First-principles data

r²SCAN run on YRh2 on AlGaN2(10-10) finished: interface energy = 0.91 J/m^2